r2SCAN meta-GGA gives ordered Sn₀.₅Ge₀.₅As (I4̄2d) (remark: doubtful: it relaxed to a cell whose proportions differ from the given one's by over 8%) a volume of 25.6 Å³/atom.
HSEsol gives RhRbF₆ (R3̄m) a volume of 16.3 Å³/atom.
HSE06 hybrid DFT predicts that Al4Pb (I4/m) has a volume of 19.9 Å³/atom.
PET-OMAD-S (machine-learned potential) predicts that Pb₂Mg₂SSe₃ (P3m1) has a volume of 30.9 Å³/atom.